DFT results

1. the reaction 9 Cu(dmap)2(g) + 22 [Al(CH3)2Cl]2(g) → Cu9Al4(s) + 18 Al(dmap)(CH3)2(g) + 22 Al(CH3)Cl2(g) + 30 CH3(g), dmap: 1-dimethylamino-2-propoxide: r2SCAN+rVV10//rev-vdW-DF2 (remark: this method missed its lab check, putting depositions too far uphill) electronic reaction energy ΔEr 37.43 eV, reaction free energy ΔG(T = 200 °C, pi = 1 bar for each gas) 5.51 eV, reaction free energy ΔG(T = 300 °C, pi = 1 bar for each gas) -0.34 eV, reaction free energy ΔG(T = 400 °C, pi = 1 bar for each gas) -6.14 eV
2. amorphous HfO2 with 6.7×10¹⁴ OH/cm², reaction O-H* + HfCp2Cl2 → O-Hf(C5H5)2Cl* + HCl (HfCp2Cl2 = dichlorobis(cyclopentadienyl)hafnium) at a full inhibitor layer of acetylacetone (enol) (bound by Hacac + OH* → C5H7O2* + H2O; 3.3 per nm²), less one molecule per cell,, 1.19 nm² cell: HSE06-D3(BJ)//r2SCAN+rVV10 (remark: not checked against measurements; a spectator ligand has slipped on or left its metal; one patch of a glass that a learned potential made) energy of the separated products relative to the separated reactants 2.49 eV
3. L12 MgAg3: RPBE (remark: not checked against measurements) Sharvin conductance per unit area through the (001) plane 0.808 ×10¹⁵ S/m², Sharvin conductance per unit area through the (110) plane 0.866 ×10¹⁵ S/m², Sharvin conductance per unit area through the (111) plane 0.846 ×10¹⁵ S/m², mean ballistic G/A, averaged over all planes 0.841 ×10¹⁵ S/m²
4. gas-phase dissociative electron attachment e⁻ + acnac → CH3C(O)CHC(CH3)N⁻ + CH3, parent molecule: the neutral radical of the 4-methylamino-3-penten-2-onato ligand: r2SCAN-D4//ωB97X-D3(BJ) (remark: not checked against measurements) thermochemical threshold Eth(0 K) 0.57 eV
5. bare cubic TaN(100), distorted, Si atom (in SiH3; bonded to 3 H, and to 2 Ta of the surface; one of 2 alike) of reacted Si2H6 (split into 2 × SiH3 (on Ta)), coverage 0.65 per nm²: r2SCAN on r2SCAN+rVV10 geometries (remark: the thin slab distorts; the surface is metastable, as it has a lower form; other products may be lower) Bader atomic charge q(Si) in the electronic ground state 1.53 e, atoms-in-molecules (AIM) charge on Si with the core vacancy present and its charge counted 0.80 e, adsorbate Bader electron gain in the core-hole state (overstates charge transfer) 0.80
6. dissociation of adsorbed N2 to 2 adsorbed N atoms on the Si termination of IrSi(011) (cell with b < a < c): r2SCAN+rVV10//rev-vdW-DF2 (remark: the same calculation in rev-vdW-DF2 missed its lab check; a much lower path may exist) activation barrier relative to the adsorbed reactant 3.03 eV, transition-state energy referenced to the vapor-phase reactant 2.88 eV
7. Li_ad on free-standing ML 2H-MoSe2: rev-vdW-DF2 stable charge state at midgap Fermi level 1 e
8. gaseous Ni(MeCp)H⁺, cation of: hydrido(methylcyclopentadienyl)nickel: ωB97M-V//ωB97X-D3(BJ) spin multiplicity of the lowest electronic state 2